Simulation summary

clean Co(0001), reaction WF6 → WF5* + F* (dissociative adsorption), in-plane supercell area 0.84 nm² / RPBE//r2SCAN+rVV10 (remark: r2SCAN+rVV10 missed its lab check on barriers; a higher saddle may lie on the way; the saddle covers only a later part of the step; the saddle covers only part of the step) / activation energy of the reverse reaction: 0.20 eV
O dangling bond (backed by one Si) with added CH3 near the interface of SiO2 on Si(001) (model 2), distance from interface 2 into the amorphous SiO2: 3.8 Å / DFT-HSE06 (remark: one site in one model; its depth differs with its charge; the site was built around H, so may be tight; a lower structure may be missing; not checked against measurements) / passivation reaction energy (negative if exothermic) exchanging atoms with graphite and H2 molecules (Fermi level at mid-gap of Si): -1.38 eV / defect passivation energy with CH4 as the reactant and 1/2 H2 as the byproduct (Fermi energy at the center of the silicon bandgap, negative if exothermic): -0.01 eV